Calculated properties

1. rhodium aluminide (RhAl) (space group Pm-3m, cubic), randomly distributed substitutional Ti on Al sites, 2.8 per 100 lattice sites, or 6% of the Al sites: PBEsol shortest distance from Ti to the nearest Ti 3.06 Å, shortest distance from Ti to the nearest Al 2.94 Å, shortest distance from Ti to the nearest Rh 2.56 Å, shortest distance from Al to the nearest Al 2.96 Å, shortest distance from Al to the nearest Rh 2.56 Å, shortest distance from Rh to the nearest Rh 2.96 Å